DFT results

crystal	case	functional	remark	isotropic ²⁹Si hyperfine parameter A_iso [MHz]	anisotropic ²⁹Si hyperfine constant b (A∥ = a + 2b) [MHz]
elemental silicon (Si)	substitutional sulfur neighboring substitutional germanium, charge +1, spin 1/2, about C3v symmetry, nucleus: Si with 4 Si at 2.35 to 2.36 Å, 3.87 Å from the atom with the most spin, mean of 6 alike	HSE06	the isotropic part lacks core polarization	-6.32	-0.52
4H-carborundum	substitutional titanium impurity at the silicon site neighboring a silicon-on-carbon antisite defect, 4H polytype, charge -1, spin 1/2, on the quasi-cubic site of C and the quasi-cubic site of Si, about Cs symmetry, nucleus: Si with 4 C at 1.83 to 1.95 Å and 1 Ti at 2.64 Å, 2.64 Å from the atom with the most spin, mean of 2 alike	PBEsol on HSE06 geometries	rough, as it's sensitive to the k-mesh; the isotropic part lacks core polarization	-20.7	-0.44